First-principles data

NaBiSe2 (P3m1) | PET-MAD-S 1.6+D3(BJ) (machine-learned potential) | volume 32.7 Å³/atom